Simulation summary

barium tetragermanate (P321) was studied in DFT-r2SCAN (remark: signs depend on the cell's orientation), where its electronic contribution to the electro-optic coefficient r11 equals 0.11 pm/V and its electronic contribution to the electro-optic coefficient r41 equals 0.00 pm/V.

HgBeS₂ (Pna2₁) was studied in DFT-r2SCAN (remark: signs depend on the cell's orientation), where its electronic contribution to the electro-optic coefficient r33 equals 3.40 pm/V, its electronic contribution to the electro-optic coefficient r23 equals -1.56 pm/V, its electronic contribution to the electro-optic coefficient r42 equals -1.57 pm/V, its electronic contribution to the electro-optic coefficient r51 equals -0.87 pm/V and its electronic contribution to the electro-optic coefficient r13 equals -0.95 pm/V.

ordered Hg₀.₅Zn₀.₅S (Pmn2₁) was studied in DFT-r2SCAN (remark: signs depend on the cell's orientation), where its electronic contribution to the electro-optic coefficient r51 equals -2.98 pm/V, its electronic contribution to the electro-optic coefficient r13 equals -3.00 pm/V, its electronic contribution to the electro-optic coefficient r23 equals 3.37 pm/V, its electronic contribution to the electro-optic coefficient r42 equals 3.56 pm/V and its electronic contribution to the electro-optic coefficient r33 equals 0.68 pm/V.

PtSiS (Pca2₁) was studied in DFT-r2SCAN (remark: signs depend on the cell's orientation), where its electronic contribution to the electro-optic coefficient r23 equals 0.01 pm/V, its electronic contribution to the electro-optic coefficient r33 equals 0.15 pm/V, its electronic contribution to the electro-optic coefficient r13 equals -0.04 pm/V, its electronic contribution to the electro-optic coefficient r42 equals 0.01 pm/V and its electronic contribution to the electro-optic coefficient r51 equals -0.04 pm/V.

ScAl3N4 (Cm) was studied in DFT-r2SCAN (remark: signs depend on the cell's orientation), where its electronic contribution to the electro-optic coefficient r23 equals -1.37 pm/V, its electronic contribution to the electro-optic coefficient r42 equals -1.35 pm/V, its electronic contribution to the electro-optic coefficient r53 equals -0.54 pm/V, its electronic contribution to the electro-optic coefficient r31 equals -0.55 pm/V, its electronic contribution to the electro-optic coefficient r11 equals -0.32 pm/V and its electronic contribution to the electro-optic coefficient r33 equals 0.00 pm/V.

Zn(IO₃)(OH) (Cc) was studied in r2SCAN and r2SCAN+rVV10 (remark: signs depend on the cell's orientation), where its electronic contribution to the electro-optic coefficient r42 equals 0.96 pm/V, its electronic contribution to the electro-optic coefficient r31 equals -0.19 pm/V, its electronic contribution to the electro-optic coefficient r23 equals 0.93 pm/V, its electronic contribution to the electro-optic coefficient r13 equals 0.34 pm/V, its electronic contribution to the electro-optic coefficient r33 equals 1.24 pm/V and its electronic contribution to the electro-optic coefficient r21 equals 0.21 pm/V.

Within DFT-r2SCAN, RhPS (Pca2₁) (remark: signs depend on the cell's orientation) is found to have an electronic contribution to the electro-optic coefficient r33 of -0.45 pm/V, an electronic contribution to the electro-optic coefficient r23 of 0.18 pm/V, an electronic contribution to the electro-optic coefficient r13 of 0.33 pm/V, an electronic contribution to the electro-optic coefficient r51 of 0.33 pm/V and an electronic contribution to the electro-optic coefficient r42 of 0.18 pm/V.

Within DFT-r2SCAN, Ca₂ZnWN₄ (Pmn2₁) (remark: signs depend on the cell's orientation) is found to have an electronic contribution to the electro-optic coefficient r33 of 0.93 pm/V, an electronic contribution to the electro-optic coefficient r23 of -0.64 pm/V, an electronic contribution to the electro-optic coefficient r42 of -0.59 pm/V, an electronic contribution to the electro-optic coefficient r13 of -0.35 pm/V and an electronic contribution to the electro-optic coefficient r51 of -0.38 pm/V.

Within DFT-r2SCAN, KCu₂NbS₄ (Ama2) (remark: signs depend on the cell's orientation) is found to have an electronic contribution to the electro-optic coefficient r51 of -1.24 pm/V, an electronic contribution to the electro-optic coefficient r42 of 1.08 pm/V, an electronic contribution to the electro-optic coefficient r13 of -1.49 pm/V, an electronic contribution to the electro-optic coefficient r23 of 1.39 pm/V and an electronic contribution to the electro-optic coefficient r33 of 0.31 pm/V.

Within DFT-r2SCAN, Ca₃La₃(BO₃)₅ (P6₃mc) (remark: signs depend on the cell's orientation) is found to have an electronic contribution to the electro-optic coefficient r13 of 0.13 pm/V, an electronic contribution to the electro-optic coefficient r33 of -0.58 pm/V and an electronic contribution to the electro-optic coefficient r51 of 0.13 pm/V.

Within DFT-r2SCAN, paratellurite (tellurium dioxide) (remark: signs depend on the cell's orientation) is found to have an electronic contribution to the electro-optic coefficient r41 of 0.00 pm/V.

GaTiSbO₆ (P4₂nm) was studied in DFT-r2SCAN (remark: signs depend on the cell's orientation), where its electronic contribution to the electro-optic coefficient r33 equals -0.39 pm/V, its electronic contribution to the electro-optic coefficient r51 equals 0.07 pm/V and its electronic contribution to the electro-optic coefficient r13 equals 0.08 pm/V.

YBi₂ScO₆ (R3) was studied in DFT-r2SCAN (remark: signs depend on the cell's orientation), where its electronic contribution to the electro-optic coefficient r33 equals -1.07 pm/V, its electronic contribution to the electro-optic coefficient r13 equals -1.04 pm/V, its electronic contribution to the electro-optic coefficient r51 equals -1.09 pm/V, its electronic contribution to the electro-optic coefficient r22 equals -0.25 pm/V, its electronic contribution to the electro-optic coefficient r41 equals 0.00 pm/V and its electronic contribution to the electro-optic coefficient r11 equals -0.17 pm/V.

SrCaNF (R3m) was studied in DFT-r2SCAN (remark: signs depend on the cell's orientation), where its electronic contribution to the electro-optic coefficient r51 equals -1.72 pm/V, its electronic contribution to the electro-optic coefficient r22 equals 1.39 pm/V, its electronic contribution to the electro-optic coefficient r13 equals -1.42 pm/V and its electronic contribution to the electro-optic coefficient r33 equals 0.47 pm/V.

Within DFT-r2SCAN, half-Heusler HfRhSb (remark: signs depend on the cell's orientation) is found to have an electronic contribution to the electro-optic coefficient r41 of 1.55 pm/V.

ordered Mg₀.₇₅Cd₀.₂₅Se (P-43m) was studied in r2SCAN and r2SCAN+rVV10 (remark: signs depend on the cell's orientation), where its electronic contribution to the electro-optic coefficient r41 equals -1.30 pm/V.

copper(I) thiocyanate (P6₃mc) was studied in DFT-r2SCAN (remark: signs depend on the cell's orientation), where its electronic contribution to the electro-optic coefficient r33 equals 3.86 pm/V, its electronic contribution to the electro-optic coefficient r13 equals -1.84 pm/V and its electronic contribution to the electro-optic coefficient r51 equals -1.11 pm/V.

ScNbPt2Sn2 (Pmn21) was studied in DFT-r2SCAN (remark: signs depend on the cell's orientation), where its electronic contribution to the electro-optic coefficient r51 equals 0.20 pm/V, its electronic contribution to the electro-optic coefficient r13 equals 0.20 pm/V, its electronic contribution to the electro-optic coefficient r42 equals 0.24 pm/V, its electronic contribution to the electro-optic coefficient r23 equals 0.24 pm/V and its electronic contribution to the electro-optic coefficient r33 equals 0.30 pm/V.

Within r2SCAN and r2SCAN+rVV10, Cs2Te3 (Cmc21) (remark: signs depend on the cell's orientation) is found to have an electronic contribution to the electro-optic coefficient r33 of 35.0 pm/V, an electronic contribution to the electro-optic coefficient r51 of 31.6 pm/V, an electronic contribution to the electro-optic coefficient r13 of 24.6 pm/V, an electronic contribution to the electro-optic coefficient r42 of 0.57 pm/V and an electronic contribution to the electro-optic coefficient r23 of 1.14 pm/V.

GaAlSe3 (Cmc21) was studied in r2SCAN and r2SCAN+rVV10 (remark: signs depend on the cell's orientation), where its electronic contribution to the electro-optic coefficient r33 equals -0.79 pm/V, its electronic contribution to the electro-optic coefficient r23 equals 0.63 pm/V, its electronic contribution to the electro-optic coefficient r42 equals 0.45 pm/V, its electronic contribution to the electro-optic coefficient r13 equals 0.20 pm/V and its electronic contribution to the electro-optic coefficient r51 equals 0.18 pm/V.

Rb2S2 (P-62m) was studied in r2SCAN and r2SCAN+rVV10 (remark: signs depend on the cell's orientation), where its electronic contribution to the electro-optic coefficient r11 equals -0.13 pm/V.

Within DFT-r2SCAN, YScIn₂O₆ (R3) (remark: signs depend on the cell's orientation) is found to have an electronic contribution to the electro-optic coefficient r33 of 0.14 pm/V, an electronic contribution to the electro-optic coefficient r11 of -0.18 pm/V, an electronic contribution to the electro-optic coefficient r22 of 0.21 pm/V, an electronic contribution to the electro-optic coefficient r51 of -0.19 pm/V, an electronic contribution to the electro-optic coefficient r41 of 0.00 pm/V and an electronic contribution to the electro-optic coefficient r13 of -0.18 pm/V.

chalcopyrite GaAs₀.₅P₀.₅ was studied in DFT-r2SCAN (remark: signs depend on the cell's orientation), where its electronic contribution to the electro-optic coefficient r41 equals 2.36 pm/V and its electronic contribution to the electro-optic coefficient r63 equals 2.35 pm/V.

Within DFT-r2SCAN, Zr₄O₅N₂ (I4cm) (remark: signs depend on the cell's orientation) is found to have an electronic contribution to the electro-optic coefficient r13 of -0.18 pm/V, an electronic contribution to the electro-optic coefficient r33 of -0.28 pm/V and an electronic contribution to the electro-optic coefficient r51 of -0.18 pm/V.

BaAg₂GeSeS₃ (P1) was studied in r2SCAN and r2SCAN+rVV10 (remark: signs depend on the cell's orientation), where its electronic contribution to the electro-optic coefficient r43 equals -0.96 pm/V, its electronic contribution to the electro-optic coefficient r53 equals -0.49 pm/V, its electronic contribution to the electro-optic coefficient r11 equals 1.38 pm/V, its electronic contribution to the electro-optic coefficient r22 equals 0.99 pm/V, its electronic contribution to the electro-optic coefficient r62 equals -0.53 pm/V and its electronic contribution to the electro-optic coefficient r21 equals -0.60 pm/V.

SrPbGeO₄ (P2₁2₁2₁) was studied in DFT-r2SCAN (remark: signs depend on the cell's orientation), where its electronic contribution to the electro-optic coefficient r63 equals 0.40 pm/V, its electronic contribution to the electro-optic coefficient r41 equals 0.39 pm/V and its electronic contribution to the electro-optic coefficient r52 equals 0.40 pm/V.

Within DFT-r2SCAN, MgZr(SO4)3 (R3c) (remark: signs depend on the cell's orientation) is found to have an electronic contribution to the electro-optic coefficient r13 of -0.46 pm/V, an electronic contribution to the electro-optic coefficient r22 of -0.55 pm/V, an electronic contribution to the electro-optic coefficient r33 of 0.84 pm/V and an electronic contribution to the electro-optic coefficient r51 of -0.48 pm/V.

Within DFT-r2SCAN, Ag₃MoO₃F₃ (R3) (remark: signs depend on the cell's orientation) is found to have an electronic contribution to the electro-optic coefficient r33 of 2.46 pm/V, an electronic contribution to the electro-optic coefficient r22 of 0.71 pm/V, an electronic contribution to the electro-optic coefficient r13 of -0.90 pm/V, an electronic contribution to the electro-optic coefficient r51 of -1.16 pm/V, an electronic contribution to the electro-optic coefficient r41 of 0.00 pm/V and an electronic contribution to the electro-optic coefficient r11 of -0.53 pm/V.

Within DFT-r2SCAN, Ba₄Hf₃TiO₁₂ (Amm2) (remark: signs depend on the cell's orientation) is found to have an electronic contribution to the electro-optic coefficient r51 of 0.48 pm/V, an electronic contribution to the electro-optic coefficient r33 of 0.55 pm/V, an electronic contribution to the electro-optic coefficient r13 of 0.46 pm/V, an electronic contribution to the electro-optic coefficient r42 of 0.03 pm/V and an electronic contribution to the electro-optic coefficient r23 of 0.03 pm/V.

indium monosulfide (R3m) was studied in r2SCAN and r2SCAN+rVV10 (remark: signs depend on the cell's orientation), where its electronic contribution to the electro-optic coefficient r22 equals -2.53 pm/V, its electronic contribution to the electro-optic coefficient r33 equals -0.62 pm/V, its electronic contribution to the electro-optic coefficient r51 equals 0.10 pm/V and its electronic contribution to the electro-optic coefficient r13 equals 0.09 pm/V.

BiIrS (P2₁3) was studied in DFT-r2SCAN (remark: signs depend on the cell's orientation), where its electronic contribution to the electro-optic coefficient r41 equals 1.05 pm/V.

La₃AgGeS₇ (P6₃) was studied in DFT-r2SCAN (remark: signs depend on the cell's orientation), where its electronic contribution to the electro-optic coefficient r51 equals -0.49 pm/V, its electronic contribution to the electro-optic coefficient r33 equals 0.28 pm/V, its electronic contribution to the electro-optic coefficient r13 equals -0.49 pm/V and its electronic contribution to the electro-optic coefficient r41 equals 0.00 pm/V.